Computed values

According to r2SCAN+D3(BJ), SbTeCl in C2/m has a mean distance from the Te site to its 3 nearest neighbours of 2.916 Å.

At the PBEsol level, Ga5P4Sb in #119 shows a transverse speed of sound in a polycrystal of 3.188 km/s and an elastic Debye temperature of 378.2 K.

According to WC, W3MoC4 in #187 (remark: doubtful: it includes the strain energy of another functional's geometry) has a formation energy of -0.24 eV per atom.

According to HSE06, monoclinic AlNbO4 in #12 has a calculated smallest direct gap of 5.367 eV.

According to PBEsol, KNaYScS4 in #10 (remark: doubtful) has an electron effective mass of 0.64 electron masses.

According to LDA, Pt5Al3 in #65 has a volume of 14.1 Å³ per atom.

According to rigid-ion Morse (force field), Ba2ZrSnO6 in #87 has a volume of 14.4 Å³ per atom.

According to r2SCAN, WMnFeAl in #216 has a volume of 12.3 Å³ per atom.

According to rev-vdW-DF2, HfZr2Se3Te3 in #156 (at 3 GPa) has a density of states within about 0.2 eV of the Fermi level of 0.274 states/eV per atom.

According to PBEsol, InAl4SbAs4 in R3m has a hole mass (harmonic mean over directions) of 0.225 m_e, a shear modulus (Hill average) of 33.87 GPa, a Young's modulus (Hill average) of 86.32 GPa, an elastic constant C11 of 114.6 GPa and an elastic constant C12 of 40.56 GPa.

According to PBEsol, ZnCd2Ge3As6 in #5 has a formation energy of -0.02 eV per atom.

At the PBEsol level, AgSiAs in R3m shows a volume of 22.6 Å³ per atom.